DFT results

low-density a-InGaZnO<sub>4</sub> (ρ = 5.53 g/cm³), O atom (bonded to 2 Ga and 1 Zn at 1.83 to 1.92 Å), defect-free, melt-quenched sample 2 by r2SCAN with semicore states (remark: such values missed their lab check; a learned potential made the glass) → quadrupole coupling C_Q of ¹⁷O 6.00 MHz
In-Ga-Zn oxide (amorphous, 3:1:2 metal atomic ratio), O atom (bonded to 4 In; 2.57 Å from the defect) at an O vacancy holding two H (charge 0; as two H on metals; the missing O was bonded to 4 In; nearest metals In at 1.9 Å, In at 2.2 Å, In at 2.4 Å, In at 2.4 Å and Ga at 3.4 Å) by r2SCAN (remark: such values missed their lab check; a learned potential made the glass) → quadrupole coupling C_Q of ¹⁷O -1.72 MHz, field-gradient asymmetry η 0.40
non-crystalline In-Ga oxide of metal composition In:Ga = 3:1, O atom (bonded to 2 In and 1 Ga; to 3 In without the defect; 3.22 Å from the defect) at an O vacancy holding one H (charge -1; as H on metal; the missing O was bonded to 3 In and 1 Ga; nearest metals In at 2.0 Å, Ga at 2.1 Å, In at 2.5 Å, In at 3.3 Å and In at 3.6 Å) by r2SCAN (remark: such values missed their lab check; a learned potential made the glass; it may ionize in a larger cell; metals trap two of the electrons, and in HSE06 such forms are almost never as stable as charge +1; includes a lasting rearrangement of the glass) → quadrupole coupling C_Q of ¹⁷O 4.48 MHz, field-gradient asymmetry η 0.25